Computed values

crystal; symmetry; system; theory; remark; isotropic hyperfine parameter a(⁶⁹Ga) [MHz]; dipolar hyperfine coupling T(⁶⁹Ga) (A∥ = A_iso + 2T) [MHz]
wurtzite GaN; P63mc; As on N's site next to Mn on Ga's site, charge +1, spin 3/2, about Cs symmetry, nucleus: Ga with 4 N at 1.92 to 1.98 Å, 2.88 Å from the atom with the most spin; PBEsol on HSE06 geometries; the isotropic part lacks core polarization; 19.5; 1.25
zinc-blende GaAs; F-43m; Pd on Ga's site, charge 0, spin 3/2, about Td symmetry, nucleus: Ga with 4 As at 2.45 Å, 6.92 Å from the atom with the most spin, mean of 12 alike; HSE06; "the ground state is unsure; the isotropic part lacks core polarization"; 0.61; 0.16
GaP (gallium monophosphide); -; vacancy–H defect pair (V_Ga–H_i), charge 0, spin 1, about C3v symmetry, nucleus: Ga with 4 P at 2.34 to 2.37 Å, 2.34 Å from the atom with the most spin, mean of 3 alike; PBEsol on HSE06 geometries; the isotropic part lacks core polarization; -14.0; -0.55
β-gallia; C2/m; Hf–O defect pair (Hf_Ga–O_i), charge 0, spin 1/2, on the Ga site with 6 O at a mean 2.00 Å, about C1 symmetry, nucleus: Ga with 5 O at 1.86 to 2.00 Å, 2.0 Å from the atom with the most spin; HSE06; "this charge is never the stable one; the isotropic part lacks core polarization"; -93.6; -2.32
monoclinic ZrO2; P21/c; Ga on Zr's site, charge 0, spin 1/2, about C1 symmetry, nucleus: Ga with 6 O at 1.91 to 2.16 Å, part of the defect, 2.16 Å from the atom with the most spin; PBEsol on HSE06 geometries; "a lower, rearranged state exists; the isotropic part lacks core polarization"; -48.8; -0.79